Computed values

3C-silicon carbide [F-43m, #216], Cd atom occupying a C lattice site (CdC), charge +4, no free-carrier scattering, 1e20 defects/cm³; r2SCAN + T-matrix and Boltzmann transport (remark: this method missed its lab check on dopants that give free carriers); LTC at room temperature with the defect modelled solely by its mass difference ΔM 199 W/m-K